Simulation summary

CuPt-ordered GaAlAs₂; LDA; calculated band gap: 0.88 eV